Q: What does PBEsol on rescaled r2SCAN geometries give for a freestanding 0.42 nm (110) film of purple gold (Fm-3m) (2 atomic layers, 300 K, current along [1-10]) (remark: not checked against measurements)?
A: The ballistic conductance normalised to width is 3.37 G₀/nm, the area-normalized ballistic conductance is 0.615 ×10¹⁵ S/m², the ballistic conductance per unit area normalised by its bulk value is 0.857 and the σ/σ_bulk (same constant τ) is 0.682.

Q: What does DFT-PBEsol give for the band of the O-H stretch of hydrogen-bonded OH bonded to Si (one mode per cell) at the reacting site before the step O-HfCl3* + MeNH2 → O-HfCl2(NHMe)* + HCl (earlier: HfCl4 binds at O-H and loses Cl as HCl) on Q³ α-cristobalite SiO2(101) surface (4.9 SiOH nm⁻²) (1.6 nm² cell) (remark: not checked against measurements)?
A: The IR intensity per cell with the field normal to the surface is 130 km/mol.

Task: estimate the DFT (r2SCAN) result for HfO2:(La,P) in the polar Pca2₁ phase, on 6.25% and 6.25% of cation sites respectively (stress-free, one quasi-random Hf28La2P2O64 cell, lowest unconstrained path found for polarization reversal in 32 formula units) (remark: not checked against measurements; the polar phase is strongly distorted).
Answer: polarisation switching barrier 24.3 meV per formula unit

Task: estimate the DD-r2SCAN result for Cu on Zn's site next to a vacancy of O in wurtzite ZnO (P63mc) (net spin 1 μB at charge 0 and 0 μB at charge -1) (remark: one charge is never the lowest (negative U)).
Answer: E(0/-) - E_VBM 2.44 eV and E_CBM - E(0/-) 0.91 eV

Task: estimate the ωB97M-V/C-PCM//B3LYP-D4 result for the attack of F⁻(aq) that cleaves the Ge–O linkage in GeF3–OSi(OH)3 (a molecular model of germanium silicate) (3 further explicit waters, etchant at 1 mol/L, associative path) (remark: this method missed its lab check).
Answer: relative Gibbs energy of TS4 (Ge-O bond breaking, 25 °C, separated reactants set to zero) -64.2 kJ mol⁻¹ and Gibbs free energy change from the separated reactants to the product complex at 25 °C -94.6 kJ mol⁻¹

Q: What does hybrid DFT (HSE06) give for Pt on Mg's site in MgO (Fm-3m) (net spin 2 μB at charge 0 and 1 μB at charge -1) (remark: such barriers missed their lab check, and real ones can be far lower)?
A: The electron capture barrier from Marcus theory (initial charge state 0) is 0.01 eV, the Eb,p (classical, CC diagram, q = -1 before capture) is 2.30 eV and the Eb (Marcus), hole capture, q = -1 is 1.84 eV.

Task: estimate the DFT-PBEsol result for a supported 6-atom Bi cluster on hydroxylated m-HfO2(-111) bearing 2.3 terminal and 2.3 bridging OH groups per square nanometre (unreacted with the surface) (remark: the same calculation in r2SCAN+rVV10 missed its lab check).
Answer: heaped or upright form energy, taken relative to the flat-lying form -1.73 eV

Task: estimate the DD-PBE0 on HSE06 geometries result for Ca on Ga's site next to Zn on Ga's site in wurtzite GaN (P63mc) (charge -1, spin 1/2, about Cs symmetry, nucleus: Ga with 4 N at 1.91 to 1.96 Å, 3.42 Å from the atom with the most spin, mean of 2 alike).
Answer: ⁶⁹Ga quadrupole coupling constant -11.6 MHz and Voronoi atomic spin population ρ -0.002 electrons

Q: What does CCSD(T)//ωB97X-D3(BJ) give for SiHBr3 + BH3 → SiH2Br2 + BH2Br (gas-phase ligand exchange) (remark: not checked against measurements; its basis overbinds saddles with such heavy atoms, so the barrier is probably too low)?
A: The activation enthalpy at 298 K relative to the separated reactants on the singlet surface is 54.7 kJ mol⁻¹.

Q: What does PBEsol on rescaled r2SCAN geometries give for a free-standing 1.05 nm diameter [010] nanowire of Ni2Si (Pnma) (30 atoms per repeat, as Ni20Si10) (remark: functionals differ widely on its moments; its moments gain little, and may vanish with more k-points)?
A: The DOS at EF is 0.694 states/(eV atom).

Task: estimate the DFT-PBEsol result for the band of the scissor of CH2 bonded to C and three Ru (one mode per cell) at the reacting site before the step ZnEt* → Zn* + Et* (earlier: ZnEt2 dissociates at its bond to Et) on bare Ru(0001) (1.0 nm² cell) (remark: not checked against measurements).
Answer: IR intensity per cell with the field normal to the surface 0.1 km/mol

Task: estimate the optB88-vdW//rev-vdW-DF2 result for Al(CH3CH(CH2)CH3)3* + RuCl4* → Al(CH3CH(CH2)CH3)3Cl* + RuCl3* on the Al-terminated RuAl(100) surface (remark: the same calculation in rev-vdW-DF2 missed its lab check; a lower minimum lies just before the saddle; further bonds break past the saddle).
Answer: activation energy relative to the separately adsorbed reactants 0.35 eV

Q: What does ωB97X-D3(BJ) give for the gas-phase abstraction Rh(EtCp)(CO)2 + Br → Rh(cyclo[C(CHCH3)CHCHCHCH])(CO)2 + HBr?
A: The entropy change from separated reactants to the transition state on the doublet potential energy surface at 298 K and 1 bar is -117.5 J/(mol K) and the vibrational zero-point component of Δ‡H on the doublet PES referenced to the separated reactants is -19.6 kJ mol⁻¹.

Q: What does hybrid DFT (HSE06) give for an O vacancy with added N near the interface of Al2O3 on In0.5Ga0.5As(110) (0.3 Å into the amorphous Al2O3 from interface 1, the upper (110) face of In0.5Ga0.5As against Al2O3) (remark: one site in one model; one charge is only metastable; includes a wider rearrangement of the stack; this method missed its lab check)?
A: The thermodynamic charge transition level ε(+2/+1) referenced to the In0.5Ga0.5As valence band maximum is -1.16 eV and the thermodynamic charge transition level ε(+1/0) referenced to the In0.5Ga0.5As valence band maximum is -0.11 eV.

Q: What does hybrid DFT (HSE06) give for free-standing puckered GeS ML with Si at one Ge site (remark: the defect holds the carrier little better than the perfect sheet does; an unsure charge correction; such values missed their lab check)?
A: The E(0/2-) - E_VBM is 2.55 eV, the E_CBM - E(0/2-) is -0.09 eV and the (0/-2) charge transition level relative to the vacuum level is -3.04 eV.

Task: estimate the hybrid DFT (HSE06) result for a Si_i center in ordered GeSe0.25S0.75 (P-1) (an ordered alloy) (remark: a lower state may be missing; this method missed its lab check).
Answer: E(2+/2-) - E_VBM 0.84 eV and E_CBM - E(2+/2-) 0.80 eV

Task: estimate the PBE0-D3(BJ) on r2SCAN+rVV10 geometries result for the reaction Ge-O + HBr → Ge-Br + H-O of one molecule with one Ge-O bond in GeO2 in non-crystalline form (at one 1.74 Å bond picked for a low transition state, with the attacked Ge bonded to 4 O, and the leaving O to 2 Ge at an angle of 131° to the bond) (remark: the same calculation in r2SCAN+rVV10 missed its lab check on reaction energies; a learned potential made the glass; the attacked bond doesn't fully break).
Answer: reaction energy ΔE referenced to the isolated molecule and the bare glass, negative if favorable -0.28 eV

Q: What does DFT (r2SCAN) give for an O atom (bonded to 2 In and 1 Zn; 2.89 Å from the defect) at an O vacancy holding one H (charge +1; as H on metal; the missing O was bonded to 3 In and 1 Zn; nearest metals In at 2.1 Å, In at 2.2 Å, Zn at 2.2 Å, In at 2.4 Å and Ga at 2.9 Å) in amorphous 3:1:1 indium-gallium-zinc oxide (remark: such values missed their lab check; a learned potential made the glass)?
A: The ¹⁷O quadrupolar coupling constant C_Q is 5.64 MHz and the η (EFG) is 0.49.

Task: estimate the DFT (r2SCAN) result for an O atom (bonded to 2 In, 1 Ga and 1 Zn; 3.45 Å from the defect) at interstitial H (charge +1; as a hydroxyl; nearest metals In at 2.5 Å, Ga at 2.5 Å, In at 2.6 Å, In at 2.7 Å and Zn at 2.8 Å) in amorphous 3:1:2 indium-gallium-zinc oxide (remark: such values missed their lab check; a learned potential made the glass).
Answer: ¹⁷O quadrupolar coupling constant C_Q -2.75 MHz and η (EFG) 0.44

Q: What does BEEF-vdW on rescaled rev-vdW-DF2 geometries give for S(ads) on the (Co,Si)-terminated (110) face of CoSi2 (1.2 S atoms/nm², most stable site) (remark: the same calculation in rev-vdW-DF2 missed its lab check on pure metals)?
A: The energy of adsorption per S atom from H2S gas with release of H2 gas (negative for an exothermic process) is -1.16 eV.

Task: estimate the binary-encounter-Bethe (BEB) theory on G0W0 levels//ωB97X-D3(BJ) result for gaseous (COF)2 (name: oxalyl fluoride) (remark: not checked against measurements).
Answer: σ_ion (total, electron impact, 15 eV) 0.122 Å², σ_ion (total, electron impact, 20 eV) 1.06 Å², σ_ion (total, electron impact, 30 eV) 3.44 Å², σ_ion (total, electron impact, 50 eV) 6.16 Å², σ_ion (total, electron impact, 70 eV) 7.32 Å² and σ_ion (total, electron impact, 100 eV) 7.83 Å²

Task: estimate the hybrid DFT (HSE06) result for In migration by the interstitial mechanism in theta-Al2O3 (C2/m) (path: the lowest for long-range travel along one line, charge +1) (remark: not checked against measurements).
Answer: E_mig 1.05 eV

Task: estimate the RPBE//rev-vdW-DF2 result for N2O adsorbed on Ir(111) with an O precoverage of 9.7 nm⁻² (1.03 nm² cell) (remark: the same calculation in rev-vdW-DF2 missed its lab check on clean surfaces; the search may have missed a lower arrangement of the layer; it binds differently on the clean surface).
Answer: ΔE_ads relative to the clean surface (positive = weaker adsorption) -0.14 eV

Q: What does HSE06 on r2SCAN geometries give for a Ga atom (bonded to 4 O at 1.85 to 1.87 Å) in amorphous In-Ga-Zn oxide (In:Ga:Zn = 1:4:1) (defect-free, quenched sample 5) (remark: such values missed their lab check; a learned potential made the glass)?
A: The ⁷¹Ga QCC (C_Q) is 22.1 MHz.

Q: What does optB88-vdW//rev-vdW-DF2 give for AlH(CH3)2 adsorbed on (110)-oriented, Al/Rh-terminated RhAl after prior adsorption of 3.0 CH2CHCH2 per nm² (1.01 nm² cell) (remark: the same calculation in rev-vdW-DF2 missed its lab check on clean surfaces)?
A: The chemisorption or physisorption energy (negative if bound) is -2.35 eV.

Task: estimate the RPBE on r2SCAN geometries result for vacancy-mediated migration of bismuth in zirconium diboride (P6/mmm) (on Zr's site, paired with a vacancy of Zr) (remark: not checked against measurements; may not be converged with the cell's size).
Answer: binding energy of the solute–vacancy pair (positive values mean binding) 0.50 eV

Q: What does DFT (r2SCAN) give for a Ga atom (with a share of the trapped electrons; neighbours O at 1.91, 1.93 and 2.00 Å; nearest metal Zn at 2.47 Å; 1.42 Å from the defect) at an O vacancy (charge 0; the missing O was bonded to 1 Ga and 3 Zn; nearest metals Ga at 1.4 Å, Zn at 2.0 Å, Zn at 2.4 Å, Zn at 2.5 Å and Ga at 3.4 Å) in Ga-Zn-O in the amorphous phase (Ga:Zn at. ratio 1:2) (remark: not checked against measurements; a learned potential made the glass; includes a lasting rearrangement of the glass; with the core hole its sign may differ)?
A: The Ga 1s XPS binding energy shift (initial-state approximation) referenced to the mean of all Ga sites in the defect-free film is -0.19 eV and the initial-state ΔBE(Ga 1s) vs. the same atom without the defect is -0.70 eV.

Q: What does PBEsol on r2SCAN geometries give for one impact of a neutral 50 eV Ar atom on pristine Si0.5Ge0.5(100) in the p(2×2) asymmetric-dimer configuration (incident at 55° from the normal, on a line that passes 1.65 Å from Ge at the top and 1.99 Å from Ge 1.5 Å below the top, slab at 0 K, at the moment of the greatest force on the projectile) (remark: not checked against measurements; one trajectory, not a mean)?
A: The potential energy referenced to the undisturbed surface and a distant projectile is 10.11 eV.

Task: estimate the RPBE result for NiSi2 (Fm-3m) (fluorite-type structure, in tension along [110], other stresses relaxed) (remark: not checked against measurements; in r2SCAN an instability sets in before the peak).
Answer: ε_eng at peak tensile stress 22.5 %

Task: estimate the rev-vdW-DF2 result for the reaction acac* → CH3C(CH)O* + CH3CO* on Al/Cu-terminated η2-CuAl(001) (axes b < c < a) (acac: acetylacetonate) (remark: not checked against measurements).
Answer: reaction energy for separately adsorbed reactants and products 0.01 eV

Q: What does PBEsol on r2SCAN geometries give for a K_Nb center in niobium disilicide (P6_222) (remark: not checked against measurements)?
A: The solution energy of K relative to bulk K and bulk Nb is 6.93 eV.

Q: What does DFT (r2SCAN) give for a Si dangling bond (backed by two Si and one Ge, a centre of the Pb family) near the interface of SiO2 on Si0.5Ge0.5(001) strained to the silicon lattice (0.9 Å into the Si0.5Ge0.5 from interface 1, total charge 0, reaction: Si-H + H2O → Si-OH + H2) (remark: one path at one site in one model; the reactants have a lower arrangement; only H's modes are counted; not checked against measurements)?
A: The zero-point energy contribution to the forward reaction barrier for hydrogen (¹H) is -0.162 eV, the zero-point correction to the forward migration or reaction barrier for ²H is -0.115 eV, the zero-point shift of the backward barrier, protium is -0.017 eV, the ZPE(transition state) − ZPE(final state) for deuterium is -0.012 eV, the reaction-energy shift from zero-point motion for ¹H is -0.145 eV and the zero-point energy correction to the reaction energy, with deuterium is -0.103 eV.